Computed values

[r²SCAN+rVV10] Sn8Te4Se3S in R-3m: formation energy = -0.3 eV atom⁻¹
[r2SCAN] CaIr2Al3 in Cmcm: L* = 76, a* (CIELAB colour) = 6, CIE 1976 b* coordinate = 11, C*ab = 12
[r²SCAN+U] CaMg14VO16 in P4/mmm: n-type DOS effective mass = 0.37 m_0, effective density of states for electrons at T = 300 K = 5.6e+18 per cm³, energy of the next same-spin conduction band above the lowest conduction band = 1.42 eV, hole DOS effective mass = 36 m_0, Nv at 300 K = 5.3e+21 per cm³, ΔE to next VB (same spin) = 0.00 eV
[r2SCAN] MgCo2 in P63/mmc: magnetisation μ0M = 0.94 T, DOS spin polarization at EF = -48 %
[r²SCAN+rVV10 shifted to the HSE06 gap] Ag3TaSe4 in P-43m: long-wavelength refractive index = 2.42, optical permittivity ε_opt = 5.84, refractive index at a wavelength of 589 nm = 2.62, threshold energy for direct absorption of 1 per micrometer = 2.99 eV, calculated offset of the absorption onset above the band gap = 0.49 eV, threshold energy for direct absorption of 10 per micrometer = 3.15 eV
[r2SCAN] BaPdInSn2 in I4mm: principal EFG component Vzz at the Sn site = 16.6 ×10²¹ V/m², asymmetry parameter of the electric field gradient at Sn = 0.59
[r2SCAN] Ra2YbSnO6 in Fm-3m: mean Ra Bader volume = 25.0 Å³, mean Yb Bader volume = 11.3 Å³, mean Sn Bader volume = 9.8 Å³, mean O Bader volume = 13.7 Å³
[r2SCAN] TlAs2O6 in P-31m: n-type DOS effective mass = 0.29 m_0, effective density of states for electrons at T = 300 K = 3.9e+18 per cm³, energy of the next conduction band above the lowest one = 2.68 eV, hole effective mass = 1.7 m_0, hole DOS effective mass = 4.1 m_0, Nv at 300 K = 2.1e+20 per cm³